compound & space group & method & volume [Å³ per atom] \\
\hline
Ir$_2$Co$_3$PtAl$_2$ & Pmmm, #47 & r2SCAN & 13.2 \\